According to rev-vdW-DF2, the reaction Ru(dmbd)(CO)3* → Ru(CO)3* + dmbd* on Ru(10-15) precovered with 5.9 O per nm² (1.69 nm² cell, dmbd: 2,3-dimethylbutadiene) (remark: the layer rearranges into a higher form than its reference, and a lower one may exist; the search may have missed a lower arrangement of the layer; a lower path, on which other bonds change too, may exist; DFT didn't follow the whole path) has a Ru–C distance in the transition state, breaking bond of 3.02 Å, a magnitude of the imaginary frequency at the transition state in the rigid-slab approximation of 36 cm^-1, a net QTAIM charge on the adsorbate in the transition state of -0.81 e and a ZPE correction to the forward barrier of -0.09 eV.